Calculated properties

trigonal LiRbGeF6 (space group #149); DFT-PBEsol; lattice constant a 5.174 Å; lattice constant c 6.000 Å; density 3.330 g/cm³; mean distance to the nearest neighbour 1.950 Å
cubic ordered Nb3In0.5Ga0.5 (space group #200), +2.4% strain applied along the [111] axis; HSE03; calculated band gap 0.00 eV